Simulation summary

Compound & Space group & Case & Method & Result \\
\hline
AlN (aluminium nitride) & - & Mg$_{Al}$-Ge$_{Al}$ associate, charge +1, spin 1/2, about Cs symmetry, nucleus: N with 4 Al at 1.89 to 1.90 Å, 2.9 Å from the atom with the most spin, mean of 2 alike & DD-PBE0 on HSE06 geometries & isotropic part of the nitrogen-14 hyperfine tensor 2.38 MHz; ¹⁴N anisotropic hyperfine constant b (A∥ = a + 2b) 3.33 MHz; ¹⁴N quadrupole coupling constant e²qQ/h 0.40 MHz; net spin within the atom's Voronoi cell 0.059 electrons \\
GaN (gallium mononitride) & - & Mn$_{Ga}$-F$_{N}$ associate, charge +1, spin 5/2, about Cs symmetry, nucleus: N with 3 Ga at 1.90 to 1.92 Å and 1 Mn at 2.03 Å, 2.03 Å from the atom with the most spin & HSE06 & isotropic part of the nitrogen-14 hyperfine tensor 0.69 MHz; ¹⁴N anisotropic hyperfine constant b (A∥ = a + 2b) 0.29 MHz; ¹⁴N quadrupole coupling constant e²qQ/h -1.35 MHz; quadrupole asymmetry parameter 0.10; net spin within the atom's Voronoi cell 0.062 electrons; local s-channel spin population (PAW-sphere projection) 0.001 electrons \\
h-BN & P63/mmc & Al on B's site next to N on B's site, at the measured lattice, charge +1, spin 1/2, about C1 symmetry, nucleus: N with 1 N at 1.34 Å, 1 B at 1.46 Å and 1 Al at 1.80 Å, 1.34 Å from the atom with the most spin & HSE06 & isotropic part of the nitrogen-14 hyperfine tensor 4.11 MHz; ¹⁴N anisotropic hyperfine constant b (A∥ = a + 2b) 8.18 MHz; ¹⁴N quadrupole coupling constant e²qQ/h 5.42 MHz; quadrupole asymmetry parameter 0.46; net spin within the atom's Voronoi cell 0.146 electrons; local s-channel spin population (PAW-sphere projection) 0.003 electrons \\